Calculated properties

Task: estimate the a constant relaxation time in r²SCAN with spin-orbit coupling result for FeSi-type RuSi (P2$_{1}$3) (temperature: 300, doping: 20).
Answer: CRTA Seebeck coefficient α at an n-type carrier density of 10²⁰ cm⁻³ and 300 K -387 μV K⁻¹ and thermopower at room temperature for hole doping of 10²⁰ cm⁻³ within the constant scattering time approximation 279 μV K⁻¹

Q: What does Boltzmann transport at a constant relaxation time (r²SCAN's bands fitted to HSE06's, with spin-orbit coupling) give for HfAl$_{4}$C$_{4}$ (P$\bar{3}$m1) (temperature: 300, bands: hse06, doping: 20)?
A: The CRTA Seebeck coefficient α at an n-type carrier density of 10²⁰ cm⁻³ and 300 K is -150 μV K⁻¹, the transport effective mass of electrons for n = 10²⁰ cm⁻³ at room temperature is 0.38 mₑ, the Fermi surface complexity factor at room temperature for an electron concentration of 10²⁰ cm⁻³ is 6.4, the n-type PF_max (300 K, τ = 10 fs) is 17.4 μW/(cm K²), the maximum n-type power factor along the best axis at room temperature (τ = 10 fs) is 26.1 μW/(cm K²) and the n-type PF_best/PF_worst at room temperature and the optimal doping for the best axis is 43.3.

Task: estimate the a constant relaxation time in r²SCAN with spin-orbit coupling result for Zr$_{3}$Pt$_{2}$CuIn$_{2}$Sb (I$\bar{4}$m2) (temperature: 300, doping: 20).
Answer: CRTA Seebeck coefficient α at an n-type carrier density of 10²⁰ cm⁻³ and 300 K -127 μV K⁻¹ and thermopower at room temperature for hole doping of 10²⁰ cm⁻³ within the constant scattering time approximation 201 μV K⁻¹